Simulation summary

[GAM] Bi4As3 [R-3m, rhombohedral], As_{i}⁰, supercell size: 28 atoms: DOS within ~0.4 eV of E_F = 0.510 states/eV per atom
[LDA] CsLi2BiBr6 [R-3], (11-20) surface, 10.4 Å film: electron affinity (EA) = 4.07 eV
[r2SCAN+rVV10] TiCrIr6 [P-6m2, hexagonal], Cr_{Ir}⁰ (site 1 of 2), supercell size: 24 atoms: near-E_F spin polarization = 13.96 %, maximum local spin moment = 2.498 μB
[r2SCAN] MgZrIrIn [F-43m, cubic]: ΔE_f = -0.58 eV per atom
[HSE06+D3] ZrS2I2 [P-1, triclinic]: calculated energy band gap = 2.13 eV
[WC] ScSbTe [I4/mmm, tetragonal], (100) facet, 6.2 Å slab (remark: doubtful: it includes the strain energy of another functional's geometry): surface energy γ = 0.88 J m⁻²
[r2SCAN] Nb4O5 [P42/nmc, tetragonal], Hf_{Nb}, on 1 of 16 sublattice sites (remark: doubtful): substitutional energy = -1.34 eV
[r2SCAN] Ti4SnTe8 [R-3m, rhombohedral], Va_{Ti}⁰ (site 2 of 2), supercell size: 26 atoms (remark: doubtful): net spin magnetization integrated over the cell = 0.051 μB, maximum local spin moment = 0.610 μB
[SevenNet-0 (machine-learned potential)] Co6AlGe [P4/mmm, tetragonal], Va_{Co}⁰ (site 2 of 3), 32-atom host supercell, chemical potentials taken from the elemental phases: formation energy = 1.43 eV
[LDA] nickel monotelluride [R3m, rhombohedral], two-dimensional crystal, 2-layer: DOS within ~0.2 eV of E_F = 0.786 states/eV per atom
[r2SCAN] NbPt2Pd6 [C2/m, monoclinic], (001) facet, 11.8 Å slab: mean nearest-neighbour distance = 2.715 angstrom, film thickness (nucleus to nucleus) = 9.775 angstrom, minimum nearest-neighbour distance = 2.684 angstrom
[PBEsol] MgYPd, thin film exposing the (001) face, approximately 13 Å thick, indexed in the unit cell of the ordered structure: calculated energy band gap = 0.00 eV
[r2SCAN] Y6PdIn2 [P-62m, hexagonal], Va_{In}⁰, supercell size: 27 atoms: DOS within ~0.4 eV of E_F = 1.288 states/eV per atom
[optB86b-vdW] Ca2NiSn2 [C2/m], neutral Ni vacancy, 30-atom cell: DOS within ~0.4 eV of E_F = 0.563 states/eV per atom
[MACE-MPA-0 (machine-learned potential)] Mg3Zn3S5Se [P1]: ΔE_f = -1.09 eV per atom
[PET-MAD-S 1.6 (machine-learned potential)] TaPd3 [P21/m], (001) surface, 9.0 Å film: surface energy γ = 1.93 J m⁻²
[HSE06] MgCd3Zn4O8 [Pm, monoclinic], Hg_{Cd} (site 3 of 3), on 1 of 6 sublattice sites: substitutional energy = 1.86 eV
[LDA] Cu2PdCo4Pt [P4/mmm, tetragonal]: DOS within ~0.4 eV of E_F = 1.229 states/eV per atom, near-E_F spin polarization = -62.91 %, maximum local spin moment = 1.668 μB
[r2SCAN] Hf2Ti2GeSi7 [C2], Al substituting for Ge, 1 in 4: a-axis lattice constant = 8.746 angstrom, lattice parameter b = 8.490 angstrom, unit-cell edge length c = 4.941 angstrom, mean distance between the dopant and its 14 nearest neighbours = 2.900 angstrom, ΔV/V (per-atom volumes) = 0.135 %
[PBEsol] Au6AgIn2Sb [Cm, monoclinic], Va_{Au}⁰ (next to 1 Ag, 5 Au, 3 In and 1 Sb), supercell size: 30 atoms: DOS within ~0.4 eV of E_F = 0.335 states/eV per atom
[vdW-DF3-opt2] YRh3Cu2 [P6/mmm, hexagonal]: DOS within ~0.4 eV of E_F = 0.942 states/eV per atom
[r2SCAN] Ga2V2O7 [C2/m]: a-axis lattice constant = 6.040 angstrom, lattice parameter b = 8.478 angstrom, unit-cell edge length c = 5.043 angstrom, mass density = 4.622 g/cm^3, mean nearest-neighbour distance = 1.813 angstrom, conventional-cell β = 100.6 deg
[r2SCAN] La8GeSe4S3 [R-3m, rhombohedral], Va_{La}⁰ (next to 3 S and 3 Se), supercell size: 32 atoms: average nearest-neighbor outward relaxation at the defect site = 0.083 angstrom, maximum atomic displacement in the host lattice = 0.125 angstrom
[PBEsol] ScIn2N3 [P-3m1, trigonal] (remark: without LO-TO splitting): maximum zone-center phonon frequency (no LO-TO splitting) = 585 cm^-1
[HSEsol+SOC] TaNi2Al [Fm-3m], (110) surface, 12.6 Å film: electron work function = 4.55 eV
[LDA] HfTaPt2Si2 [Pmn21, orthorhombic]: ΔE_f = -0.98 eV per atom
[r2SCAN+rVV10] osmium disilicide [Cmce, orthorhombic], Rh_{Os} (site 2 of 2), on 1 of 8 sublattice sites: calculated widest DOS gap near the Fermi level E_F = 0.940 eV, calculated energy gap between occupied and unoccupied states = 0.000 eV; vs expt.: undoped OsSi2 (orthorhombic, Cmce): band gap 1.4 eV
[r2SCAN+rVV10] chromium diarsenide [Cmc21, orthorhombic]: atomic volume = 15.2 Å^3/atom
[HSE06] Mg2ZnTe3 [Cc], (010) surface, 6.7 Å film: calculated lowest direct bandgap = 2.868 eV
[PBEsol] ScFe2SnO6 [R3, rhombohedral], Bi_{Sn}, on 1 of 4 sublattice sites: DOS within ~0.4 eV of E_F = 0.607 states/eV per atom, near-E_F spin polarization = 0.44 %, net spin magnetization integrated over the cell = 0.263 μB, maximum local spin moment = 3.519 μB
[vdW-DF3-opt2] Cs3Rb3Bi2, thin film exposing the (11-20) face, ≈10-Å-thick layer (remark: doubtful): electron work function = 2.67 eV
[HISS] InGa2AlP4 [P3m1, trigonal], (11-20) facet, 5.9 Å slab: electron affinity (EA) = 4.27 eV